Sr4Au2O (space group P21/m) by DFT (r2SCAN) -> V/N 32 A^3/atom
RbNa3Ga4H4 (space group Pm) by SevenNet-0 (machine-learned potential) -> V/N 21 A^3/atom